PBEsol run on CrRh in Pm-3m, No. 221 finished: heat of formation = 0.1 eV per atom
PBEsol run on Al5PAs4 in Imm2 finished: heat of formation = -0.5 eV per atom